Computed values

| formula | case | method | remark | result |
|---|---|---|---|---|
| F-43m phase of GaAs with Se-for-As substitution at 6.25% of the As positions (doping level 1.4×10²¹ cm⁻³) | non-SOC calculation, ordered array of neutral impurities, host at its undoped r2SCAN lattice constants | r2SCAN meta-GGA | not checked against measurements | band velocity relative to the undoped band's (corrected for the array's band folding, at the Fermi surface) 0.97; spectral weight kept by the unfolded band (at the Fermi surface) 91 %; share of the band on Se (at the Fermi surface) 4.9 %; share of the band on the replaced atom before doping (at the Fermi surface) 2.4 % |
| InAs (F-43m) with Zn on 3.7% of the In sites (6.6×10²⁰ cm⁻³) | periodic array of neutral dopants, at the undoped r2SCAN+rVV10 lattice, no spin-orbit coupling | LAK on r2SCAN geometries | not checked against measurements | band velocity relative to the undoped band's (corrected for the array's band folding, at the Fermi surface) 0.99; spectral weight kept by the unfolded band (at the Fermi surface) 98 %; share of the band on Zn (at the Fermi surface) 1.9 %; share of the band on the replaced atom before doping (at the Fermi surface) 1.0 % |
| InGaZnO4 (R3m) with Sb on 6.25% of the Ga sites (7.7×10²⁰ cm⁻³) | crystal with Ga and Zn in separate layers, periodic array of neutral dopants, at the undoped r2SCAN lattice, no spin-orbit coupling | LAK on r2SCAN geometries | not checked against measurements | band velocity relative to the undoped band's (corrected for the array's band folding, conduction band, at the level that one electron per dopant would reach) 0.90; spectral weight kept by the unfolded band (conduction band, at the level that one electron per dopant would reach) 77 %; share of the band on Sb (conduction band, at the level that one electron per dopant would reach) 4.0 %; share of the band on the replaced atom before doping (conduction band, at the level that one electron per dopant would reach) 1.0 % |
| P42/mnm SnO2 with [Ti_Sn] = 1.1×10²¹ cm⁻³ (4.17% of Sn sites) | non-SOC calculation, ordered array of neutral impurities, host at its undoped r2SCAN lattice constants | LAK on r2SCAN geometries | not checked against measurements | band velocity relative to the undoped band's (corrected for the array's band folding, conduction band, at the level that one electron per dopant would reach) 0.93; spectral weight kept by the unfolded band (conduction band, at the level that one electron per dopant would reach) 93 %; share of the band on Ti (conduction band, at the level that one electron per dopant would reach) 1.7 %; share of the band on the replaced atom before doping (conduction band, at the level that one electron per dopant would reach) 2.3 % |
| β-Ga2O3 (C2/m) with Mo on 8.33% of the Ga sites (3.2×10²¹ cm⁻³) | periodic array of neutral dopants, site beside 6 O, at the undoped r2SCAN lattice, no spin-orbit coupling | LAK on r2SCAN geometries | not checked against measurements | band velocity relative to the undoped band's (corrected for the array's band folding, conduction band, at the level that one electron per dopant would reach) 0.90; spectral weight kept by the unfolded band (conduction band, at the level that one electron per dopant would reach) 86 %; share of the band on Mo (conduction band, at the level that one electron per dopant would reach) 7.7 %; share of the band on the replaced atom before doping (conduction band, at the level that one electron per dopant would reach) 4.0 % |
| InGaZnO4 (R3m) with Tl on 11.1% of the In sites (1.4×10²¹ cm⁻³) | crystal with Ga and Zn in separate layers, periodic array of neutral dopants, at the undoped r2SCAN lattice, no spin-orbit coupling | LAK on r2SCAN geometries | not checked against measurements | band velocity relative to the undoped band's (corrected for the array's band folding, conduction band, at the level that one electron per dopant would reach) 0.93; spectral weight kept by the unfolded band (conduction band, at the level that one electron per dopant would reach) 82 %; share of the band on Tl (conduction band, at the level that one electron per dopant would reach) 18 %; share of the band on the replaced atom before doping (conduction band, at the level that one electron per dopant would reach) 2.9 % |
| 3C-SiC (F-43m) containing 3.0×10²¹ cm⁻³ of substitutional As_C (6.25% of the C sublattice) | non-SOC calculation, ordered array of neutral impurities, host at its undoped r2SCAN lattice constants | r2SCAN meta-GGA | not checked against measurements | band velocity relative to the undoped band's (corrected for the array's band folding, at the Fermi surface) 1.02; spectral weight kept by the unfolded band (at the Fermi surface) 82 %; share of the band on As (at the Fermi surface) 4.9 %; share of the band on the replaced atom before doping (at the Fermi surface) 1.5 % |
| InGaZnO4:F (R3m) at a doping concentration of 7.7×10²⁰ cm⁻³ (1.56% of O replaced) | crystal with Ga and Zn in separate layers, periodic array of neutral dopants, site beside 1 Ga and 3 Zn, at the undoped r2SCAN lattice, site symmetry 3m, no spin-orbit coupling | LAK on r2SCAN geometries | not checked against measurements; another form is close in energy, and other methods may prefer it | band velocity relative to the undoped band's (corrected for the array's band folding, at the Fermi surface) 1; spectral weight kept by the unfolded band (at the Fermi surface) 99 %; share of the band on F (at the Fermi surface) 0.4 %; share of the band on the replaced atom before doping (at the Fermi surface) 0.7 % |
| Sb-substituted 4H-SiC (P63mc, 2.08% of C atoms replaced, dopant density 1.0×10²¹ cm⁻³) | periodically repeated neutral dopants, h site coordinated by 4 Si, r2SCAN lattice constants of the pristine host, site symmetry 3m, no SOC | r2SCAN meta-GGA | not checked against measurements; another form is close in energy, and other methods may prefer it | band velocity relative to the undoped band's (corrected for the array's band folding, at the Fermi surface) 0.99; spectral weight kept by the unfolded band (at the Fermi surface) 92 %; share of the band on Sb (at the Fermi surface) 4.2 %; share of the band on the replaced atom before doping (at the Fermi surface) 0.4 % |
| β-Ga2O3 (C2/m) with W on 1.67% of the Ga sites (6.3×10²⁰ cm⁻³) | periodic array of neutral dopants, site beside 6 O, at the undoped r2SCAN lattice, site symmetry m, no spin-orbit coupling | r2SCAN meta-GGA | not checked against measurements; dopant states pin the Fermi level, so the carrier count is an estimate | band velocity relative to the undoped band's (corrected for the array's band folding, conduction band, at the level that 0.5 electrons per dopant would reach) 0.95; spectral weight kept by the unfolded band (conduction band, at the level that 0.5 electrons per dopant would reach) 92 %; share of the band on W (conduction band, at the level that 0.5 electrons per dopant would reach) 4.9 %; share of the band on the replaced atom before doping (conduction band, at the level that 0.5 electrons per dopant would reach) 0.9 % |
| Sb-substituted InGaZnO4 (R3m, 25% of the Zn sublattice, 3.1×10²¹ cm⁻³) | non-SOC calculation, crystal with distinct Ga and Zn layers, ordered array of charge-neutral dopants, local symmetry Cs, undoped lattice constants from r2SCAN | TASK on r2SCAN geometries | not checked against measurements; its carriers are neither clearly free nor bound | band velocity relative to the undoped band's (corrected for the array's band folding, conduction band, at the level that one electron per dopant would reach) 0.80; spectral weight kept by the unfolded band (conduction band, at the level that one electron per dopant would reach) 61 %; share of the band on Sb (conduction band, at the level that one electron per dopant would reach) 15 %; share of the band on the replaced atom before doping (conduction band, at the level that one electron per dopant would reach) 1.9 % |
| heavily germanium-doped ZnO (P63mc, 2.78% of the zinc replaced, 1.2×10²¹ dopant atoms/cm³) | non-SOC calculation, ordered array of neutral impurities, host at its undoped r2SCAN lattice constants | HSE06 on r2SCAN geometries | not checked against measurements | band velocity relative to the undoped band's (corrected for the array's band folding, at the Fermi surface) 1.04; spectral weight kept by the unfolded band (at the Fermi surface) 91 %; share of the band on Ge (at the Fermi surface) 3.8 %; share of the band on the replaced atom before doping (at the Fermi surface) 1.2 % |